DFT results

rev-vdW-DF2 run on reaction cyclo[CH(SiH)CHCHCHCH]* → cyclo[CH(Si)CHCHCHCH]* + H* on Si-terminated TiSi(210) (axes b < c < a) (remark: this method missed its lab check) finished: intrinsic activation energy of the surface step, from the adsorbed reactant = 0.57 eV
B2GP-PLYP-D3(BJ)//ωB97X-D3(BJ) run on gas-phase ion-pair formation e⁻ + TeH(OSiMe3) → Te(OSiMe3)⁺ + H⁻ + e⁻ (remark: not checked against measurements) finished: thermochemical onset at 0 K = 9.81 eV
rev-vdW-DF2//r²SCAN+rVV10 run on Mo(110)-(2×1)-O surface (0.5 ML, threefold hollow sites), reaction HfCl4 → HfCl3* + Cl* (dissociative adsorption), A = 1.12 nm² per surface cell (remark: r2SCAN+rVV10 missed its lab check on barriers; a higher saddle may lie on the way; other bonds change too) finished: activation energy relative to the initial point of the path = 0.04 eV, E_TS relative to separated reactants = -2.10 eV, activation energy of the reverse reaction = 0.24 eV
transition-state theory on ωB97M-V//r²SCAN+rVV10 run on NH2/NH-terminated amorphous Si3N4 (4.3 NH2/nm², 4.3 NH/nm²), reaction N-H* + HfI4 → N-HfI3* + HI at a full inhibitor layer of acetylacetone (enol) (bound by Hacac + NH2* → C5H7O2* + NH3; 3.4 per nm²), less one molecule per cell,, at a gas pressure of 10 Pa, in a 1.16 nm² simulation cell (remark: not checked against measurements; from a constrained structure, not a true saddle; its edge-sharing tetrahedra may be unusually reactive; one patch of a glass that a learned potential made; the slab has a lower form; with estimated vibrations) finished: log10 of the rate constant from the adsorbed state in s⁻¹ at 250 °C = -15.6